Simulation summary

HSE06 gives the (110) surface of Pb5SSe4 (space group I4/m) (13.6 Å film) an E<sub>vac</sub> − E<sub>CBM</sub> of 3.49 eV.

PBEsol gives a (110) slab of pyrite-type MgTe<sub>2</sub> (7.4 Å film) an E<sub>vac</sub> − E<sub>CBM</sub> of 3.85 eV.

LDA predicts that a (11-20) slab of Sn<sub>2</sub>InTe<sub>3</sub> (space group No. 164) (8.8 Å film) has an E<sub>vac</sub> − E<sub>CBM</sub> of 4.56 eV.

rVV10 predicts that a nanosheet of Pt<sub>2</sub>SnO<sub>6</sub> (space group No. 12) (2 layers) has an E<sub>vac</sub> − E<sub>CBM</sub> of 5.73 eV.

r²SCAN gives a (110) slab of ordered Mg<sub>0.5</sub>Cd<sub>0.5</sub>Te (space group No. 31) (11.9 Å film) an E<sub>vac</sub> − E<sub>CBM</sub> of 3.52 eV.

PBEsol predicts that the (010) surface of MgZn3SeTe3 (space group Cm) (10.7 Å film) has an E<sub>vac</sub> − E<sub>CBM</sub> of 3.56 eV.

LDA predicts that a nanosheet of TlCaSCl (space group No. 160) (3 layers) (remark: doubtful) has an E<sub>vac</sub> − E<sub>CBM</sub> of 7.05 eV.

HISS gives neutral antisite Al on the Ga sublattice in a sheet of AlGaSe<sub>3</sub> (60-atom cell) an E<sub>vac</sub> − E<sub>CBM</sub> of 3.79 eV.

PBEsol predicts that a (010) slab of TlF (space group No. 59) (17.8 Å film) has an E<sub>vac</sub> − E<sub>CBM</sub> of 3.01 eV.

HSEsol gives the (010) surface of SrNi2ZnF8 (space group Cmmm) (10.5 Å film) an E<sub>vac</sub> − E<sub>CBM</sub> of 3.03 eV.

r2SCAN+D3(BJ) gives the (11-20) surface of ZnInPS (space group R3m) (4.0 Å film) an E<sub>vac</sub> − E<sub>CBM</sub> of 3.32 eV.

r²SCAN predicts that a (010) slab of RbGeF<sub>2</sub>Cl (space group No. 11) (18.0 Å film) has an E<sub>vac</sub> − E<sub>CBM</sub> of 2.19 eV.